Simulation summary

Calculations on a Ga atom (bonded to 4 O; 3.56 Å from the defect) at interstitial H (charge -1; as H on metal; nearest metals Ga at 1.5 Å, Zn at 2.4 Å, Ga at 2.5 Å, Ga at 2.9 Å and Ga at 3.3 Å) in amorphous Ga-Zn oxide (Ga:Zn = 2:1) with HSE06 on r2SCAN geometries (remark: such values missed their lab check; a learned potential made the glass; usually not the lowest form at this charge; the sign means little, as η is near 1) yield a ⁷¹Ga quadrupolar coupling constant C_Q of -14.2 MHz.

With r2SCAN on HSE06 geometries, we obtain for a Zr–Si defect pair (Zr_Hf–Si_Hf) in m-HfO2 (charge -1, spin 1/2, about C1 symmetry, nucleus: Si with 3 O at 1.67 to 1.70 Å, part of the defect and with the most spin) (remark: the isotropic part lacks core polarization) a ²⁹Si Fermi contact term of -1734 MHz and an anisotropic part b of the silicon-29 hyperfine interaction (where A∥ = a + 2b) of -59.4 MHz.

Calculations on a Zn atom (bonded to 4 O; 3.86 Å from the defect) at interstitial H (charge -1; as H on metal; nearest metals Zn at 1.6 Å, In at 2.2 Å, Zn at 2.4 Å, Zn at 3.1 Å and In at 3.3 Å) in amorphous In-Zn oxide (In:Zn = 1:2) with DFT (r2SCAN) (remark: not checked against measurements; a learned potential made the glass; usually not the lowest form at this charge; without the cell's charged background, about 0.2 eV higher per unit of positive charge; with the core hole its sign may differ) yield an initial-state contribution to the Zn 1s binding energy shift from the average over Zn atoms in the defect-free film of 0.06 eV and an initial-state Zn 1s core-level binding energy shift relative to the same atom in the defect-free structure of 0.00 eV.

With r2SCAN+rVV10, we obtain for one C atom on free-standing monolayer 1H-WS2 with two S vacancies, one in each face and as close as they can be (remark: r2SCAN+rVV10 missed the one such barrier measured; bonds of the sheet break open) a TS energy for crossing the sheet (free-atom reference) of -7.48 eV and an energy relative to an adatom on the pristine sheet, at the transition state for passing through of -5.73 eV.